DFT results

DFT-PBE gives KFeBiTaO6 [P4mm, #99] a density of 5.883 g/cm³, a mean distance to the nearest neighbour of 2.079 Å, a lattice constant a of 3.851 Å, a lattice constant c of 11.05 Å and a mean distance from the Fe site to its 12 nearest neighbours of 2.847 Å.